formula & symmetry & system & theory & remark & result \\
\hline
AlMe2(OiPr) adsorbed on β-Si3N4(0001) with 6.0 NH2 and 6.0 NH per nm² & - & coverage 0.67 per nm², intact & r2SCAN+rVV10 & not checked against measurements; counts from the monomer, though the vapour can be largely dimers & E_ad (negative values indicate attraction to the surface) -1.84 eV \\
CHCCH(ads) → CHC(ads) + CH(ads) on Mo(110) & - & - & harmonic transition-state theory on r2SCAN+rVV10//rev-vdW-DF2 & the same calculation in rev-vdW-DF2 missed its lab check on barriers & log10(k_f/s⁻¹) at 200 °C 8.0; log10(k_f/s⁻¹) at 300 °C 8.9; log10(k_f/s⁻¹) at 400 °C 9.6; log10 k_b (s⁻¹ per site, unit coverages) at 300 °C 0.4 \\
reaction Ni(PF3)4(g) + Al(CH3)3(g) + 3/2 H2(g) → NiAl(s) + 4 PF3(g) + 3 CH4(g) & - & - & optB88-vdW//rev-vdW-DF2 & this method missed its lab check, putting depositions too far uphill & reaction energy (electronic) -1.24 eV; ΔG_rxn (200 °C, each gas at 1 bar) -3.49 eV; ΔG_rxn (300 °C, each gas at 1 bar) -3.96 eV; ΔG_rxn (400 °C, each gas at 1 bar) -4.41 eV \\
gas-phase reaction SiH3(NHEt) → SiH3(NH2) + C2H4 & - & - & ωB97M-V//PBE0-D3(BJ) & not checked against measurements & 298 K reaction enthalpy 65.9 kJ/mol; ΔG_r at 298 K and 1 bar 21 kJ/mol; ΔG_r at 500 K and 1 bar -10 kJ/mol; ΔG_r at 700 K and 1 bar -42 kJ/mol \\
hexagonal Zr & P6₃/mmc & Ga_Zr at the (0001) I2 stacking fault & RPBE on r2SCAN geometries & not checked against measurements & ΔE_seg (site adjacent to the fault plane, nearest position, negative = segregation favored) -0.213 eV \\
reaction cod* → cyclo[CCH2CH2CHCHCH2CH2CH]* + H* on Si-terminated IrSi(011) (axes b < a < c) & - & cod: 1,5-cyclooctadiene & rev-vdW-DF2 & not checked against measurements & Δ_rE for separately adsorbed species 0.44 eV \\
gas-phase DI channel e⁻ + CH₂=CF → 2e⁻ + C₂HF + H⁺ & - & parent molecule: 1-fluorovinyl radical & CCSD(T)//ωB97X-D3(BJ) & not checked against measurements & thermodynamic threshold energy at 0 K 15.75 eV \\
dissociative electron attachment to gas-phase ZnCl(NC₄H₈) yielding Zn(NC₄H₈)⁻ + Cl & - & ligand: pyrrolidino & r2SCAN-D4//ωB97X-D3(BJ) & not checked against measurements & thermodynamic threshold energy at 0 K 3.17 eV \\
an isolated pair of neutral C and F atoms & - & lowest electronic state found, the interaction energy over the bare nuclei's repulsion & scalar-relativistic r2SCAN & not checked against measurements & Coulomb screening factor for atoms 0.6 Å apart 0.0565; Coulomb screening factor for atoms 0.7 Å apart 0.0305; Coulomb screening factor for atoms 0.8 Å apart 0.0139; Coulomb screening factor for atoms 0.9 Å apart 0.00343; Coulomb screening factor for atoms 1 Å apart -0.00298; Coulomb screening factor for atoms 1.1 Å apart -0.00672 \\
gaseous NiF(OH) & - & name: fluoro(hydroxo)nickel & ωB97M-V//ωB97X-D3(BJ) & - & Ni 3d weight in the hole orbital created by vertical ionization 75 %; Ni 4s weight in the hole orbital created by vertical ionization 15 %; F 2p weight in the hole orbital created by vertical ionization 7 %; RMS radius of the vertically ionized orbital 1.0 Å \\
gaseous Si(allyl)F3 & - & name: (allyl)trifluorosilane & r2SCAN-D4//ωB97X-D3(BJ) & not checked against measurements; the ion is at best metastable & AEA -0.53 eV; vertical photodetachment energy of the anion 2.51 eV \\
bond scission of adsorbed CH₂CHCCH₂ that gives CH₂CHCCH* and H* on rhodium (211) & - & - & harmonic transition-state theory on rev-vdW-DF2 & this method missed its lab check on barriers & log10(k_f/s⁻¹) at 200 °C 10.6; log10(k_f/s⁻¹) at 300 °C 11.1; log10(k_f/s⁻¹) at 400 °C 11.4; log10 k_b (s⁻¹ per site, unit coverages) at 300 °C 5.7 \\
cubic CoSi₂ & Fm-3m & fluorite structure, [100] tension at a constant hydrostatic pressure of 4 GPa, other stress components relaxed, stress and strain relative to the hydrostatic state & r2SCAN & run without spin, though a magnetic state lies lower at the highest stress; past the first instability in r2SCAN & interatomic distance for the most elongated Si–Si neighbor pair under 15% tensile strain 3.035 Å; interatomic distance for the most elongated Si–Si neighbor pair under 17.5% tensile strain 3.101 Å; interatomic distance for the most elongated Si–Si neighbor pair under 20% tensile strain 3.167 Å; interatomic distance for the most elongated Si–Si neighbor pair under 22.5% tensile strain 3.233 Å; interatomic distance for the most elongated Si–Si neighbor pair under 25% tensile strain 3.299 Å; interatomic distance for the most elongated Si–Si neighbor pair under 27.5% tensile strain 3.365 Å \\
migration of the H atom deeper into Pt at its (111) surface & - & hydrogen coverage 2.1 nm⁻², from the most favorable site on the surface to the most favorable one at most 2.15 Å beneath it, neglecting quantum tunneling & r2SCAN+rVV10 + harmonic transition-state theory on rescaled rev-vdW-DF2 geometries and vibrations & - & base-10 logarithm of the rate constant in s⁻¹ at 200 °C 3.4; base-10 logarithm of the rate constant in s⁻¹ at 300 °C 5.1; base-10 logarithm of the rate constant in s⁻¹ at 400 °C 6.3 \\
diffusion of the As interstitial or interstitialcy along the Σ5 (210)[001] symmetric tilt grain boundary in diamond-cubic Si & - & defect charge state 0 & PBEsol & not checked against measurements & defect formation energy difference ΔE_f (segregated minus in bulk Si, negative if bound) -1.46 eV \\
gaseous In(hfac)⁻ & - & doublet, anion of: (hexafluoroacetylacetonato)indium & ωB97X-D3(BJ) & - & net Hirshfeld charge on the In atom 0.20 e; Hirshfeld charge on the hexafluoroacetylacetonato ligand -1.2 e; Hirshfeld N_α − N_β for the In atom 0.01; Hirshfeld spin population on the hexafluoroacetylacetonato ligand 0.99 \\
perovskite-phase BaTiO₃ with Ca occupying 5 of the Ba sites in 8 formula units & - & Pmm2 (No. 25), one unstressed SQS cell, pseudocubic setting with a ≤ b ≤ c & LDA & the same calculation in PBEsol on the r2SCAN+rVV10 structure missed its lab check & optical dielectric constant ε_opt (E ∥ a) 6.20; optical dielectric constant along the b axis 6.21; ε^∞_cc 5.63 \\
Cr at the (10-12)[1-210] symmetric tilt grain boundary of hcp Ru & - & Γ = 1/0.69 atoms/nm² & r2SCAN & only its sign was checked against measurements & change in ideal work of separation per segregant atom, Rice-Wang thermodynamic model, segregant at its most favourable site on either fracture surface (negative if embrittling) -0.07 eV; change in work of separation per area, solute in the most favourable surface site on either side of the fracture -0.02 J/m^2 \\
w-AlN:Sb with Sb at 4.17% of cation sites & - & zero pressure, one Al₄₆Sb₂N₄₈ SQS & r2SCAN & the same calculation in r2SCAN+rVV10 missed its lab check & electromechanical coupling coefficient k_t² 2.9 % \\
clean GaAs(110) & - & reaction PH3(g) → PH2* + H* (dissociative adsorption; PH2 goes to the Ga atom and H to the As atom) at two bonded surface atoms (bare Ga and bare As), 1.35 nm² cell & HSE06-D3(BJ)//r2SCAN+rVV10 & not checked against measurements & energy of adsorption before reaction, with negative values for bound states -0.96 eV; reaction energy relative to the separated reactants -0.71 eV \\
CaAg & Cmcm & - & PBEsol + Boltzmann transport & the same calculation in r2SCAN missed its lab check & electrical resistivity due to phonon scattering at 295 K, current along a 14.2 μΩ·cm; ρ_ph along the b axis at 295 K 12.8 μΩ·cm; electron-phonon resistivity at 295 K along [001] 6.83 μΩ·cm; direction-averaged phonon-limited resistivity at 295 K 10.2 μΩ·cm \\
amorphous phase of InGaZnO₄ (3 K/ps quench) & - & O atom (bonded to 3 Ga and 1 Zn; 3.31 Å from the defect) at an O vacancy (charge 0; the missing O was bonded to 2 In and 1 Ga; nearest metals Ga at 1.6 Å, In at 1.8 Å, In at 2.4 Å, Ga at 3.3 Å and Zn at 3.4 Å) & r2SCAN & such values missed their lab check; a learned potential made the glass & NQCC C_Q for ¹⁷O 2.83 MHz; η_Q 0.55 \\
Ga–Pt pair (neutral atoms, isolated) & - & lowest-energy electronic solution found, head-on encounter, energy as E_CM & scalar-relativistic ωB97M-V & not checked against measurements & minimum interatomic separation R_min in a collision at 300 eV 0.898 Å; minimum interatomic separation R_min in a collision at 1000 eV 0.668 Å; minimum interatomic separation R_min in a collision at 3000 eV 0.4944 Å \\
solid Zn(C9H16NO2)2 (C9H16NO2 has SMILES CCOC([O-])=CC(C)=NC(C)C) & - & molecular crystal, space group P21/c, 4 formula units per primitive cell & rev-vdW-DF2 & - & average Zn–O bond length 1.998 Å; average Zn–N bond length 1.960 Å; smallest intermolecular O–H separation 2.33 Å; smallest intermolecular C–H separation 2.60 Å; shortest intermolecular d(H···H) 2.22 Å; smallest intermolecular Zn–C separation 3.82 Å \\